DFT results

DFT (r2SCAN) predicts that SnAl3IrY3Si (No. 174) has a permittivity at 633 nm (ε1) of 11 and a permittivity at 633 nm (ε2) of 19.
DFT (r2SCAN) gives SnAu4 (No. 12) a permittivity at 633 nm (ε1) of -21 and a permittivity at 633 nm (ε2) of 19.
DFT (r2SCAN) predicts that SrNiAlSi2 (I-4m2) has a permittivity at 633 nm (ε1) of 7.8 and a permittivity at 633 nm (ε2) of 16.
DFT (r2SCAN) gives ZnAg3Y2 (No. 25) a permittivity at 633 nm (ε1) of -13 and a permittivity at 633 nm (ε2) of 11.